First-principles data

- Mg9Si5 in R-3c: r2SCAN meta-GGA occupation n_3p per Si atom 4.3, VBM-referenced center of mass of the occupied Si 3p partial DOS -2.50 eV
- Rb2AuBrF8 in Immm: r2SCAN meta-GGA occupation n_2p per F atom 5.5, VBM-referenced center of mass of the occupied F 2p partial DOS -3.01 eV
- Mg2Pd7Sb2 in Imm2: r2SCAN meta-GGA occupation n_4d per Pd atom 9.5, occupied Pd 4d band center relative to the Fermi level -3.06 eV, occupation n_5s per Sb atom 1.6, occupied Sb 5s band center relative to the Fermi level -10.41 eV, occupation n_5p per Sb atom 3.4, occupied Sb 5p band center relative to the Fermi level -4.44 eV
- YTa3C4 in Cmmm: r2SCAN meta-GGA occupation n_4d per Y atom 2.2, occupation n_5d per Ta atom 3.6, occupation n_2p per C atom 3.3, occupied C 2p band center relative to the Fermi level -3.96 eV
- MoMn4Ga in F-43m: r2SCAN meta-GGA occupation n_4p per Ga atom 2.6, occupied Ga 4p band center relative to the Fermi level -3.85 eV
- Ag2Zn4Ga in C2/m: r2SCAN meta-GGA occupation n_4d per Ag atom 9.8, occupied Ag 4d band center relative to the Fermi level -5.60 eV, occupation n_3d per Zn atom 10, occupied Zn 3d band center relative to the Fermi level -7.96 eV, occupation n_4s per Ga atom 1.5, occupied Ga 4s band center relative to the Fermi level -7.34 eV
- Rb3CeY2Te6 in C2/m: r2SCAN+rVV10 occupation n_5s per Te atom 1.7, VBM-referenced center of mass of the occupied Te 5s partial DOS -10.55 eV, occupation n_5p per Te atom 4.8, VBM-referenced center of mass of the occupied Te 5p partial DOS -2.18 eV
- Ca3NiC4 in C2/m: r2SCAN meta-GGA occupation n_3d per Ni atom 8.9, occupied Ni 3d band center relative to the Fermi level -2.50 eV, occupation n_2p per C atom 3.5, occupied C 2p band center relative to the Fermi level -5.01 eV
- PaPuS3 in Pnma: r2SCAN meta-GGA occupation n_6d per Pa atom 2.5, occupation n_5f per Pa atom 1.8, occupied Pa 5f band center relative to the Fermi level -1.52 eV, occupation n_6d per Pu atom 2.0, occupation n_5f per Pu atom 5.5, occupied Pu 5f band center relative to the Fermi level -0.87 eV
- La2NHTe in I-4m2: r2SCAN meta-GGA occupation n_5d per La atom 1.7, VBM-referenced center of mass of the occupied La 5d partial DOS -2.27 eV, occupation n_4f per La atom 0.2, VBM-referenced center of mass of the occupied La 4f partial DOS -1.20 eV, occupation n_2p per N atom 3.9, VBM-referenced center of mass of the occupied N 2p partial DOS -1.16 eV
- CeMgTcN3 in P2_1/m: r2SCAN meta-GGA occupation n_5d per Ce atom 1.7, VBM-referenced center of mass of the occupied Ce 5d partial DOS -3.86 eV, occupation n_4f per Ce atom 1.0, VBM-referenced center of mass of the occupied Ce 4f partial DOS -1.67 eV, occupation n_4d per Tc atom 5.4, VBM-referenced center of mass of the occupied Tc 4d partial DOS -3.60 eV
- V4PtGa in Cmc2_1: r2SCAN meta-GGA occupation n_4p per Ga atom 2.6, occupied Ga 4p band center relative to the Fermi level -3.44 eV